formula	system	functional	remark	segregation energy from the eighth atomic layer to the top atomic layer (negative if favourable) [eV]	segregation energy from the eighth atomic layer to the second atomic layer (a fourfold site next to two anions) (negative if favourable) [eV]	segregation energy from the eighth atomic layer to the second atomic layer (a threefold site next to one anion) (negative if favourable) [eV]	segregation energy from the eighth atomic layer to the fourth atomic layer (negative if favourable) [eV]	segregation energy from the eighth atomic layer to the sixth atomic layer (negative if favourable) [eV]
clean GaAs(001)-c(4×4)β	neutral C atom on As's site, 1.28 nm² cell	RPBE//r2SCAN+rVV10	r2SCAN+rVV10 missed its lab check; may include the trapping of the dopant's carrier	0.36	0.06	0.15	-0.34	0.07